First-principles data

chalcopyrite CaGeN2 | r²SCAN | calculated density: 4.45 g/cm3 | cohesive energy (E_coh): 4.68 eV atom⁻¹
delafossite YCuO2 (R-3m) | r²SCAN+rVV10 | calculated density: 5.05 g/cm3 | energy relative to the most stable decomposition products: 39 meV per atom | cohesive energy (E_coh): 6.16 eV atom⁻¹
δ-TiN | r²SCAN | calculated density: 5.42 g/cm3 | cohesive energy (E_coh): 6.68 eV atom⁻¹ | electronic DOS g(EF): 0.41 per eV per atom [measured: density 5.4 g/cm³ (face-centred cubic, 298 K), cohesive energy 6.6 eV per atom (NaCl type)]
trigonal Li2ZrF6 | r²SCAN | calculated density: 3.69 g/cm3 | energy relative to the most stable decomposition products: -10 meV per atom | cohesive energy (E_coh): 5.26 eV atom⁻¹
tetragonal TbNiBC (P4/nmm) | r²SCAN | calculated density: 8.23 g/cm3 | energy relative to the most stable decomposition products: -27 meV per atom | electronic DOS g(EF): 0.17 per eV per atom
MgSn(BO3)2 (R-3) | r²SCAN | calculated density: 4.52 g/cm3 | energy relative to the most stable decomposition products: -30 meV per atom | cohesive energy (E_coh): 5.96 eV atom⁻¹
hexagonal Tb2NiN (P63/mmc) | GGA-PBEsol | calculated density: 9.36 g/cm3 | electronic DOS g(EF): 0.71 per eV per atom
orthorhombic K2Cu9S6 (Amm2) | r²SCAN | calculated density: 4.71 g/cm3 | energy relative to the most stable decomposition products: 48 meV per atom | cohesive energy (E_coh): 3.66 eV atom⁻¹ | electronic DOS g(EF): 0.24 per eV per atom
alpha-La2S3 | r²SCAN | calculated density: 4.91 g/cm3 | energy relative to the most stable decomposition products: -63 meV per atom | cohesive energy (E_coh): 5.86 eV atom⁻¹ [measured: density 4.9 g/cm³ (α, pycnometry); La2S3 (phase not stated): cohesive energy 683.6 kcal/mol]
tetragonal PbThF8 (P-4) | r²SCAN+rVV10 | calculated density: 7.84 g/cm3 | energy relative to the most stable decomposition products: 18 meV per atom | cohesive energy (E_coh): 4.93 eV atom⁻¹
rhombohedral SrZrN2 (R-3m) | r²SCAN+rVV10 | calculated density: 5.94 g/cm3 | energy relative to the most stable decomposition products: -98 meV per atom | cohesive energy (E_coh): 6.02 eV atom⁻¹
tetragonal MgAl2S4 (I-4) | r²SCAN | calculated density: 2.21 g/cm3 | energy relative to the most stable decomposition products: 6 meV per atom | cohesive energy (E_coh): 4.35 eV atom⁻¹
LiBaAs (P-6m2) | r²SCAN+rVV10 | calculated density: 4.53 g/cm3 | energy relative to the most stable decomposition products: 44 meV per atom | cohesive energy (E_coh): 3.45 eV atom⁻¹
BiIO6 (P312) | r²SCAN+rVV10 | calculated density: 5.83 g/cm3 | energy relative to the most stable decomposition products: 289 meV per atom | cohesive energy (E_coh): 3.01 eV atom⁻¹
monoclinic Cu2SiS3 (Cc) | r²SCAN | calculated density: 3.99 g/cm3 | energy relative to the most stable decomposition products: 6 meV per atom | cohesive energy (E_coh): 4.10 eV atom⁻¹ [measured: density 3.9 g/cm³ (monoclinic, low-temperature modification, experimental density)]
monoclinic TlAsO2 (C2/c) | r²SCAN+rVV10 | calculated density: 6.95 g/cm3 | energy relative to the most stable decomposition products: 76 meV per atom | cohesive energy (E_coh): 3.87 eV atom⁻¹
hexagonal ReNi2P3 (P-6m2) | r²SCAN | calculated density: 8.44 g/cm3 | energy relative to the most stable decomposition products: 113 meV per atom | cohesive energy (E_coh): 4.87 eV atom⁻¹ | electronic DOS g(EF): 0.41 per eV per atom
chalcopyrite ZnSiAs2 (I-42d) | r²SCAN | calculated density: 4.71 g/cm3 | energy relative to the most stable decomposition products: -106 meV per atom | cohesive energy (E_coh): 3.25 eV atom⁻¹ [measured: density 4.7 g/cm³ (chalcopyrite)]
hexagonal ScGaTe3 (P63/mcm) | r²SCAN | calculated density: 4.45 g/cm3 | energy relative to the most stable decomposition products: 134 meV per atom | cohesive energy (E_coh): 3.54 eV atom⁻¹
tetragonal ThTiSb (I4/mmm) | r²SCAN+rVV10 | calculated density: 8.75 g/cm3 | energy relative to the most stable decomposition products: 17 meV per atom | cohesive energy (E_coh): 5.39 eV atom⁻¹ | electronic DOS g(EF): 0.49 per eV per atom
B2 OsSi | GGA-PBE | calculated density: 14.00 g/cm3 | cohesive energy (E_coh): 6.81 eV atom⁻¹ | electronic DOS g(EF): 0.15 per eV per atom [measured: density 13.98 g/cm³ (CsCl type)]
trirutile-type Bi2MgO6 | r²SCAN | calculated density: 7.81 g/cm3 | energy relative to the most stable decomposition products: 14 meV per atom | cohesive energy (E_coh): 3.98 eV atom⁻¹
monoclinic Cs3ScICl5 (C2/c) | r²SCAN+rVV10 | calculated density: 3.55 g/cm3 | energy relative to the most stable decomposition products: 34 meV per atom | cohesive energy (E_coh): 3.78 eV atom⁻¹
orthorhombic La2Ni2As (Cmcm) | r²SCAN+rVV10 | calculated density: 7.21 g/cm3 | cohesive energy (E_coh): 5.01 eV atom⁻¹ | electronic DOS g(EF): 0.557 per eV per atom
LiZn5SiP9 (Pnma) | r²SCAN | calculated density: 3.63 g/cm3 | energy relative to the most stable decomposition products: 93 meV per atom | cohesive energy (E_coh): 3.07 eV atom⁻¹
hexagonal Mo2Ga2C (P63/mmc) | r²SCAN | calculated density: 7.89 g/cm3 | energy relative to the most stable decomposition products: 22 meV per atom | cohesive energy (E_coh): 5.06 eV atom⁻¹ | electronic DOS g(EF): 0.35 per eV per atom
orthorhombic HfRhAu2 (Pmmn) | r²SCAN | calculated density: 16.64 g/cm3 | energy relative to the most stable decomposition products: 10 meV per atom | cohesive energy (E_coh): 5.29 eV atom⁻¹ | electronic DOS g(EF): 0.46 per eV per atom
hexagonal SrNi3CuZn (P-6m2) | r²SCAN | calculated density: 7.28 g/cm3 | energy relative to the most stable decomposition products: 17 meV per atom | cohesive energy (E_coh): 3.62 eV atom⁻¹ | electronic DOS g(EF): 0.58 per eV per atom
tetragonal LaNiSb2 (P4/nmm) | r²SCAN | calculated density: 7.43 g/cm3 | energy relative to the most stable decomposition products: 43 meV per atom | cohesive energy (E_coh): 4.27 eV atom⁻¹ | electronic DOS g(EF): 0.66 per eV per atom
monoclinic AuPo (C2/m) | r²SCAN+rVV10 | calculated density: 12.33 g/cm3 | cohesive energy (E_coh): 3.11 eV atom⁻¹ | electronic DOS g(EF): 0.282 per eV per atom
AcPt2Si2 (P4/nmm) | r²SCAN | calculated density: 11.64 g/cm3 | energy relative to the most stable decomposition products: -67 meV per atom | cohesive energy (E_coh): 5.95 eV atom⁻¹ | electronic DOS g(EF): 0.51 per eV per atom
Li2Ca3Mg2F12 (I41/acd) | r²SCAN | calculated density: 2.93 g/cm3 | cohesive energy (E_coh): 5.06 eV atom⁻¹